Calculated properties

ωB97M-V/SMD//B3LYP-D4 with no outer waters run on aqueous [Sc(SO4)(OH)(H2O)5], pentagonal bipyramidal, singlet, ligand bound by 1 sulfuryl O; ligand, in any protonation state: sulfate finished: Wiberg bond order from Sc to the ligand's sulfuryl O = 0.43, Wiberg bond order from Sc to hydroxide = 0.83, lowest Wiberg bond order from Sc to water = 0.27, highest Wiberg bond order from Sc to water = 0.33